DFT results

Measurements on PtAl2 (Fm-3m) find a band gap of 0 eV (a metal, no gap). When platinum dialuminide (PtAl2) [P-3m1] is calculated with GGA-PBEsol, the calculated bandgap is 0.00 eV.
Experiment gives unstrained ZnO (P63mc) a band gap of 3.2 eV (300 K). When B4 zinc monoxide (shear strain of +1.5% between the [11-20] and [0001] directions) is calculated with HSE06@PBE, the calculated bandgap is 2.65 eV.
When SiO2 (phase not stated) is measured, the band gap is 9.0 eV (indirect). We ran B3LYP on SiO2 [P6222] and found that its calculated bandgap is 7.58 eV.
When SnGe2Si3N8 [C2] is calculated with rSCAN, the calculated bandgap is 2.81 eV.